DFT results

compound  space group  system  theory  remark  result
Ga₅RuHf  P4/mmm  -  mBEEF  -  DOS near EF (about ±0.4 eV) 0.347 states/eV per atom
Ga7As6Sb  Cm  neutral Ga vacancy (site 2 of 7), 42-atom cell, from the pure elements  r²SCAN  -  formation energy 3.5 eV
TaTi2SnS8  C2/m  neutral S vacancy (site 3 of 4), 24-atom cell  HSE06+D3(BJ)  -  DOS near EF (about ±0.4 eV) 0.234 states/eV per atom
ZnMgSr₂  Fm-3m  (110)-oriented surface, 11.2 Å thick film  HSE06  -  theoretical energy band gap 0.0 eV
Pb4SnSe5  C2/m  (100) surface, 6.2 Å film  HSE06  -  theoretical energy band gap 0.8 eV
SnZrHf  Pnma  -  MACE-MPA-0 (machine-learned potential)  -  ΔHf -0.4 eV/atom
Zn₃SSeTe  Pm  As substitutional on Te (site 1 of 2), substituted fraction x = 1/4  HSE06  doubtful: the run may have ended in a false, metastable or unconverged electronic or spin state  theoretical largest spacing between adjacent energy levels near the Fermi level 1.279 eV
NiRuMoW  Pmmm  -  N12  -  DOS near EF (about ±0.4 eV) 0.681 states/eV per atom
Hf4VN4  I4/m  -  PET-OMat-S (machine-learned potential)  -  elastic tensor component C44 110.0 GPa; ν_VRH 0.277; speed of sound (longitudinal, polycrystalline) 5.391 km/s; polycrystalline shear wave velocity 2.993 km/s; ΘD (elastic) 430.0 K
Zn₂CuNiPt₂Ti₂  P-4m2  neutral missing Ni atom, calculated in a cell of 32 atoms  HSE06  -  DOS near EF (about ±0.4 eV) 0.512 states/eV per atom
Cu₅Ti  F-43m  Mn substitutional on Ti, substituted fraction x = 1/4  MGGAC  doubtful  net μ_spin per cell 3.977 Bohr magnetons
GaAgMgBa  R3m  -  r²SCAN  -  unit-cell parameter a 4.736 angstrom; cell parameter along the c axis 17.57 angstrom
Li₂KSbSe₄  I-42m  (100)-oriented surface, 3.5 Å thick film  HSE06  -  E_vac − E_CBM 3.5 eV
PdSe6Br2  P-1  -  r²SCAN+D3(BJ)  -  theoretical largest spacing between adjacent energy levels near the Fermi level 0.969 eV; theoretical energy separation between the highest filled and lowest empty states 0.969 eV
Au₈Ti  I4/mmm  -  EAM (force field)  -  elastic tensor component C44 41.09 GPa; maximum phonon frequency at Γ (simulation cell) 189.8 cm-1; ν_VRH 0.420; speed of sound (longitudinal, polycrystalline) 3.315 km/s; polycrystalline shear wave velocity 1.228 km/s; ΘD (elastic) 160.7 K
δ′-Ti2N  I41/amd  Ta substituting for Ti, 1 in 20  PET-OMat-S (machine-learned potential)  -  substitution energy E_sub 0.8 eV
PdAuIn2  P-3m1  (10-10) surface, 3.6 Å film  BEEF-vdW  doubtful: it includes the strain energy of another functional's geometry  surface energy σ 0.7 J/m^2
TaMoO4  Cmmm  (100) surface, 13.9 Å film  PBEsol  -  WF 4.3 eV
Cd₂Au₆Mn  C2/m  -  SOGGA  not the ground state; doubtful: it includes the strain energy of another functional's geometry  ΔHf -0.1 eV/atom
PtMgLiSb  F-43m  neutral Mg on the Li site, calculated in a cell of 32 atoms  r²SCAN  -  average nearest-neighbor outward relaxation at the defect site 0.051 angstrom; maximum host-atom displacement Δr_max 0.287 angstrom
GaIrGe₂  Cmcm  (001)-oriented surface, 11.7 Å thick film  r²SCAN+SOC  -  WF 4.6 eV
In3AlAs3Sb  Pmm2  neutral Sb vacancy, 32-atom cell  HSE06  -  theoretical largest spacing between adjacent energy levels near the Fermi level 1.143 eV; theoretical energy separation between the highest filled and lowest empty states 0.000 eV
MgSc4PdCu2  R-3m  (11-20) surface, 11.7 Å film  HSE06  -  WF 3.7 eV
Fe5Co3B8  Pmm2  Mn substituting for Fe (site 2 of 5), 10% Mn  PBEsol  -  unit-cell parameter a 2.833 angstrom; unit-cell edge length b 2.981 angstrom; cell parameter along the c axis 14.56 angstrom; mean dopant–neighbour distance over the 7 closest atoms 2.140 angstrom; per-atom volume change ΔV/V0 0.392 %
ZnTiZr₄  Cmmm  (010)-oriented surface, 12.9 Å thick film  HSE06  -  WF 3.7 eV
Cu₃AsS₄  P-43m  Cd substitutional on Cu, substituted fraction x = 1/12  r²SCAN  -  DOS near EF (about ±0.4 eV) 0.295 states/eV per atom
NiMnSrGe₂  I-4m2  neutral Sr interstitial, calculated in a cell of 25 atoms  r²SCAN  -  maximum host-atom displacement Δr_max 1.335 angstrom
Mg2Y2Cu  C2/c  neutral Mg vacancy, 30-atom cell, from the pure elements  MACE-MPA-0 (machine-learned potential)  -  formation energy 1.2 eV
La3Ir2PtSn3  P-62m  (10-10) surface, 13.0 Å film  r²SCAN+SOC  -  WF 2.8 eV
Mg3Y3IrAgCu  P3  neutral Mg vacancy, 27-atom cell  vdW-DF-C09  -  DOS near EF (about ±0.4 eV) 0.751 states/eV per atom
Al₇PSb₆  I-4m2  -  DD-r²SCANH+SOC  -  theoretical largest spacing between adjacent energy levels near the Fermi level 1.381 eV; theoretical energy separation between the highest filled and lowest empty states 1.381 eV
AgLaSrSSe₂  Cmcm  -  B3PW91  -  theoretical largest spacing between adjacent energy levels near the Fermi level 2.792 eV; theoretical energy separation between the highest filled and lowest empty states 2.792 eV